{"formula": "hexagonal close-packed Mg", "case": "-1.6% biaxial strain parallel to (11-20)", "xc": "PBEsol", "remark": "without LO-TO splitting", "highest optical phonon frequency at Γ [cm-1]": 269, "lab value": "unstrained Mg (hcp, P63/mmc): highest zone-centre phonon 7.23 THz (290 K, Γ3+ mode, from force-constant fit to measured phonon data)"}
{"formula": "Na2GeS3", "sg": "Cmc21", "case": "on the lattice of Ag2GeS3", "xc": "rSCAN", "calculated band-gap energy [eV]": 2.56}